DFT results

At the DD-RSH-CAM with spin-orbit coupling level, ordered ZnTe₀.₇₅S₀.₂₅ (P4̄3m) shows a calculated lowest direct band-to-band transition energy minus band gap in DD-RSH-CAM of 0.02 eV.

According to DD-RSH-CAM with spin-orbit coupling, Mg₂SnS₄ (I4̄2m) has a calculated lowest direct band-to-band transition energy minus band gap in DD-RSH-CAM of 0.00 eV.